DFT results

When WB3P5 [P63mc] is calculated with r2SCAN, the shear modulus is 142.7 GPa and the Young's modulus is 332 GPa.
We ran r2SCAN on CrHf2CN2 [C2/m] and found that its shear modulus is 182 GPa and its Young's modulus is 439 GPa.
When EuZn2Al2 [I4/mmm, #139] is calculated with r2SCAN, the shear modulus is 50.1 GPa and the Young's modulus is 121 GPa.
We ran r2SCAN on manganese diboride [R-3m, #166] and found that its shear modulus is 185 GPa and its Young's modulus is 417 GPa.
We ran r2SCAN on AcTaO4 [Cmc2_1, #36] and found that its shear modulus is 72 GPa and its Young's modulus is 186 GPa.
We ran r2SCAN on KRh2As2 [I4/mmm, #139] and found that its shear modulus is 32 GPa and its Young's modulus is 80 GPa.
We ran r2SCAN on Yb2SiO4 [Fddd, #70] and found that its shear modulus is 46 GPa and its Young's modulus is 121 GPa.
We ran r2SCAN on Ti5Si2C3 [R-3m] and found that its shear modulus is 142 GPa and its Young's modulus is 340 GPa.
We ran r2SCAN on BaIr2Sn2 [I4/mmm, #139] (non-spin-polarized) and found that its shear modulus is 44 GPa and its Young's modulus is 111 GPa.
We ran r2SCAN+rVV10 on RbPdSn3 [P6_3/mmc, #194] and found that its shear modulus is 26 GPa and its Young's modulus is 67 GPa.
When Zr2Be4H3 [P-6m2, #187] is calculated with PBE, the shear modulus is 110 GPa and the Young's modulus is 260 GPa.
We ran PBE on NbIrGe [Pnma, #62] and found that its shear modulus is 93.1 GPa and its Young's modulus is 245 GPa.
When europium hydride bromide [P4/nmm, #129] is calculated with r2SCAN, the shear modulus is 23.7 GPa and the Young's modulus is 59 GPa.
We ran PBE on V3Re5 [Cmmm, #65] and found that its shear modulus is 145 GPa and its Young's modulus is 376 GPa.
When RbAuTe [P63/mmc] is calculated with r2SCAN+rVV10, the shear modulus is 18 GPa and the Young's modulus is 45 GPa.
We ran r2SCAN on Re2Co2BeSi [C2/m, #12] and found that its shear modulus is 194.8 GPa and its Young's modulus is 485 GPa.
We ran r2SCAN on scheelite-type sodium technetate(VII) [I4_1/a, #88] and found that its shear modulus is 15.9 GPa and its Young's modulus is 41 GPa.
We ran r2SCAN on Na3Bi3O8 [Pm, #6] and found that its shear modulus is 36.4 GPa and its Young's modulus is 93 GPa.
When Li2Ga7 [C2/m] is calculated with r2SCAN, the shear modulus is 45 GPa and the Young's modulus is 105 GPa.
We ran r2SCAN+rVV10 on samarium(III) nitride [Fm-3m, #225] and found that its shear modulus is 116 GPa and its Young's modulus is 281 GPa.
We ran PBE on CuBe3 [R3m] and found that its shear modulus is 139 GPa and its Young's modulus is 310 GPa.
When Ta2VRe [Fm-3m] is calculated with r2SCAN, the shear modulus is 95.9 GPa and the Young's modulus is 250 GPa.
When GdPdTl [P-62m] is calculated with r2SCAN, the shear modulus is 30.3 GPa and the Young's modulus is 82 GPa.
When YBeB [P6_3/mmc, #194] is calculated with r2SCAN, the shear modulus is 80 GPa and the Young's modulus is 195 GPa.